| crystal | symmetry | case | method | remark | E_form [eV] |
|---|---|---|---|---|---|
| AuAg5Te8 | I-4 | neutral Ag interstitial, 28-atom cell, from the pure elements | HSE06 | doubtful: it includes the strain energy of another functional's geometry | 0.18 |